Q: What does transition-state theory on optB88-vdW//r2SCAN+rVV10 give for the reaction Hf(NEtMe)4 → HfC12H32N4(H)* (in which the surface's O-H bond parts, with what it took from the surface in brackets; Hf(NEtMe)4 = tetrakis(ethylmethylamido)hafnium) at a full inhibitor layer of bis(dimethylamino)dimethylsilane (bound by SiMe2(NMe2)2 + H* → SiC4H12N* + C2H7N; 1.7 per nm²) on amorphous HfO₂ surface with an OH density of 6.7 nm⁻² (1.19 nm² supercell, gas pressure 10 Pa) (remark: not checked against measurements; one patch of a glass that a learned potential made; with estimated vibrations)?
A: The log10 of the rate constant of the reaction from the adsorbed state in s⁻¹ (250 °C) is 6.6 and the log10 of the forward rate per site in s⁻¹, ignoring the reverse reaction (250 °C) is 1.9.

Q: What does transition-state theory on r2SCAN+rVV10 give for the reaction Hf(NMe2)4 → C8H23HfN4* + H* (by C-H scission, on the surface's metal atoms; Hf(NMe2)4 = tetrakis(dimethylamido)hafnium) at a full inhibitor layer of (dimethylamino)trimethylsilane (bound by SiMe3(NMe2) → SiC5H14N* + ½ H2; 1.9 per nm²), less one molecule per cell, on bare cubic TaN(100), distorted (1.54 nm² cell, gas at 10 Pa) (remark: not checked against measurements; no path to this product was searched; the ideal slab's distortion is peculiar to this cell; with estimated vibrations)?
A: The log10 of the reverse rate constant in s⁻¹ (250 °C) is -1.6.

Task: estimate the r2SCAN+rVV10 result for the reaction Hf(MeCp)2Me2 → C14H19Hf* + H* (by C-H scission; Hf(MeCp)2Me2 = dimethylbis(methylcyclopentadienyl)hafnium) at a full inhibitor layer of bis(dimethylamino)dimethylsilane (bound by SiMe2(NMe2)2 → SiC4H12N* + C2H6N*; 1.3 per nm²), less one molecule per cell, on W(110) (clean surface) (1.48 nm² of surface per supercell).
Answer: Bader charge of the reacting C atom at the transition state -0.55 e and Bader charge of the reacting H atom at the transition state -0.17 e

Task: estimate the r2SCAN+rVV10 result for the reaction C4H11O3Si* → C4H9* + H2O3Si* at a full inhibitor layer of butyltrihydroxysilane (bound by Si(nBu)(OH)3 → SiC4H11O3* + ½ H2; 5.4 per nm²) on Cu(111) (clean surface) (1.48 nm² of surface per supercell) (remark: the reference surface relaxed to a lower form).
Answer: Bader charge of the reacting Cu atom at the transition state 0.06 e, Bader charge of the reacting Si atom at the transition state 2.98 e and Bader charge of the reacting C atom at the transition state -0.15 e

Q: What does optB88-vdW//r2SCAN+rVV10 give for MoO2Cl2 adsorbed on a full inhibitor layer of 1,3-diisopropylimidazol-2-ylidene (bound by IiPr → C9H15N2* + ½ H2; 1.7 per nm²), less one molecule per cell, on clean TiN(100) surface (1.78 nm² of surface per supercell) (remark: not checked against measurements; its electronic state is in doubt)?
A: The molecular adsorption energy (negative if bound) is -4.66 eV.

Q: What does r2SCAN+rVV10 give for the reaction MoCl5 → MoCl4* + Cl* at a full inhibitor layer of (dimethylamino)trimethylsilane (bound by SiMe3(NMe2) → SiC5H14N* + ½ H2; 2.2 per nm²), less one molecule per cell, on Ru(101̄0) (clean surface) (0.92 nm² of surface per supercell) (remark: r2SCAN+rVV10's magnetism here may be an artefact)?
A: The reacting Mo-Cl distance at the transition state is 2.79 Å, the reacting Mo-Ru distance at the transition state is 2.70 Å and the reacting Cl-Ru distance at the transition state is 2.39 Å.

Task: estimate the transition-state theory on ωB97M-V//r2SCAN+rVV10 result for the reaction Ru(acac)(CO)2* + H2 → RuH(CO)2* + Hacac on methylated amorphous SiO2 (a model of SiOCH), with 2.8 Si-CH3 and 1.4 OH per nm², carrying the product of O-H* + Ru(acac)2(CO)2 → O-Ru(acac)(CO)2* + Hacac (1.45 nm² supercell, gas pressure 10 Pa) (remark: not checked against measurements; one patch of a glass that a learned potential made; the slab may have a lower form).
Answer: log10 of the net rate per site in s⁻¹, ignoring competing reactions (150 °C) -3.4, log10 of the net rate per site in s⁻¹, ignoring competing reactions (250 °C) -2.3, log10 of the net rate per site in s⁻¹, ignoring competing reactions (350 °C) -1.6 and log10 of the net rate per site in s⁻¹, ignoring competing reactions (450 °C) -1.1

Task: estimate the rev-vdW-DF2//r2SCAN+rVV10 result for MoO2Cl2 adsorbed on a full inhibitor layer of pinacolborane (bound by HBpin → BC6H12O2* + ½ H2; 2.6 per nm²) on Mo(110) (clean surface) (1.54 nm² of surface per supercell) (remark: not checked against measurements; its electronic state is in doubt; the adsorbed precursor is ionized, so this holds only at about one per cell).
Answer: molecular adsorption energy (negative if bound) -0.92 eV